At the PET-MAD, on structures that it relaxed and DFT didn't level, the (10-10) surface of Li4CaZn (P-6m2) (remark: on the LiCa side of (10−10), next to Ca, Li and Zn) shows an activation energy for N₂* dissociation (ML potential energies and geometries) of 1.35 eV, a transition-state energy for N₂ dissociation (MLIP energies and geometries) of -0.84 eV and a N₂ dissociation final-state energy EFS (adjacent fragments, ML potential energies and geometries) of -2.80 eV.